Compound	Space group	System	Theory	Remark	Result
Lu2ZrO5	Cmcm	(110) surface	r²SCAN	-	surface formation energy 0.96 J m⁻²
Sn$_5$SbTe$_4$	No. 139	(001) slab	r²SCAN+rVV10	-	surface formation energy 0.32 J m⁻²
potassium titanium oxide (K$_2$TiO$_3$)	No. 63	-	Meep, on r²SCAN with the gap of HSE06	-	flat-lens zone efficiency at λ = 633 nm 16.7 %
rubidium lithium scandium chloride (Rb$_2$LiScCl$_6$)	No. 225	-	r²SCAN+rVV10	-	formation energy from the elements -2.42 eV per atom
BaTh3As4	P6_3/mmc, No. 194	-	linear response in r²SCAN	-	EPC constant λ 0.28
PrNiZn4	P-6m2	-	r²SCAN	4f moments left out	magnetic moment per atom 0.00 μB/atom
Al$_3$O$_3$(PO$_4$)	No. 160	(10$\bar{1}$1) slab	r²SCAN	may be polar	surface formation energy 2.01 J m⁻²
DyFe4Si2	Pnnm	-	r²SCAN	-	shear modulus G 76 GPa; Young's modulus (Y) 192 GPa
defect chalcopyrite ZnIn$_2$Se$_4$	-	-	r²SCAN+rVV10	-	ε$_s$ 10.2
Sc$_5$Si$_2$Te$_2$	No. 64	-	r²SCAN	-	magnetic moment per atom 0.22 μB/atom
Mg2OsH6	Fm-3m	-	r²SCAN with independent particles and HSE06's gap	-	V-number 33.8; spread in the absorption edge across light polarizations 0.00 eV; ε$_∞$ (IPA) 4.73; photovoltaic efficiency limit for an absorber thickness of 500 nm 0.0 %; optical absorption coefficient α at 589 nm 0.00 per μm
strontium zinc germanide (SrZnGe)	No. 187	-	r²SCAN	-	V/N 24.7 Å3/atom
Y2HgO4	P-3m1	-	HSE06	-	calculated E$_{gap}$ 3.63 eV
rubidium chromium oxide (Rb$_2$CrO$_3$)	No. 15	-	r²SCAN+U	-	density ρ 4.41 g/cm³; decomposition energy ΔE$_d$ (compound minus competing phases) 12 meV per atom
Ca$_3$Ti$_2$Si$_3$O$_{12}$ garnet	-	-	r²SCAN	the magnetic order is undecided	magnetic moment per atom 0.00 μB/atom
Cu$_2$HgSiSe$_3$S	No. 8	-	r²SCAN	-	lattice thermal conductivity along the a axis at 300 K from the Boltzmann transport equation with r2SCAN 1.37 W/(m K); lattice thermal conductivity along the b axis at 300 K (BTE, r2SCAN) 1.35 W/(m K); κ$_{ph}$ ∥ c (300 K, BTE, r2SCAN) 1.14 W/(m K); phonon mean free path at 50% cumulative lattice thermal conductivity at 300 K (BTE, r2SCAN) 56.8 nm; direction-averaged phonon thermal conductivity of the isotopically pure crystal at 300 K from the Boltzmann transport equation with r2SCAN 1.25 W/(m K); τ$_{4ph}$⁻¹/τ$_{tot}$⁻¹ for heat-carrying modes (r2SCAN-BTE, T = 300 K) 23.8 %